Computed values

scheelite-type lanthanum orthoarsenate
functional: DFT-r2SCAN
average phonon frequency of the La atoms: 135 1/cm
average phonon frequency of the As atoms: 330 1/cm
average phonon frequency of the O atoms: 444 1/cm

CaF6SrV (No. 163)
functional: r2SCAN+U
average phonon frequency of the Sr atoms: 137 1/cm
average phonon frequency of the Ca atoms: 239 1/cm
average phonon frequency of the V atoms: 260 1/cm
average phonon frequency of the F atoms: 260 1/cm

AuVS2 (P63/mmc)
functional: DFT-r2SCAN
average phonon frequency of the Au atoms: 77 1/cm
average phonon frequency of the V atoms: 284 1/cm
average phonon frequency of the S atoms: 329 1/cm

cubic trisodium bismuthide
functional: r2SCAN+rVV10
centroid of the phonon DOS: 112 1/cm
θD (from mean phonon frequency): 215 K
maximum phonon gap width Δω_max: 16 1/cm
zero-point energy correction: 20.8 meV per atom
specific isochoric heat capacity cv at T = 298 K: 0.348 J/g·K

F13Hf2Na5 (No. 12)
functional: DFT-r2SCAN
average phonon frequency of the Na atoms: 187 1/cm
average phonon frequency of the Hf atoms: 173 1/cm
average phonon frequency of the F atoms: 296 1/cm

orthorhombic CuO2Sr
functional: DFT-r2SCAN
average phonon frequency of the Sr atoms: 145 1/cm
average phonon frequency of the Cu atoms: 226 1/cm
average phonon frequency of the O atoms: 373 1/cm

Ba2LaO6Pa (No. 14)
functional: DFT-r2SCAN
average phonon frequency of the Ba atoms: 95 1/cm
average phonon frequency of the La atoms: 140 1/cm
average phonon frequency of the Pa atoms: 154 1/cm
average phonon frequency of the O atoms: 311 1/cm

CsRb3Se2 (Pmc21)
functional: r2SCAN+rVV10
average phonon frequency of the Cs atoms: 52 1/cm
average phonon frequency of the Rb atoms: 71 1/cm
average phonon frequency of the Se atoms: 90 1/cm